Simulation summary

crystal	space group	system	theory	remark	isotropic ¹⁸⁹Os hyperfine coupling a [MHz]
IGZO	#10	Os_Ga center, Ga and Zn ordered in rows, charge +3, spin 1, about Cs symmetry, nucleus: Os with 5 O at 1.76 to 2.06 Å, part of the defect and with the most spin	PBEsol on HSE06 geometries	transition-metal guests' couplings missed their lab check; much of the isotropic part may be the PAW potential's error; the PAW potential made test molecules' isotropic parts too large; the orbital term is left out, and may be large; the isotropic part lacks core polarization	-192
diamond cubic silicon	-	Os_i center, charge 0, spin 1, about Td symmetry, nucleus: Os with 10 Si at 2.45 to 2.72 Å, part of the defect and with the most spin	DD-PBE0 on HSE06 geometries	transition-metal guests' couplings missed their lab check; much of the isotropic part may be the PAW potential's error; the PAW potential made test molecules' isotropic parts too large; the orbital term is left out, and may be large; the isotropic part lacks core polarization	-113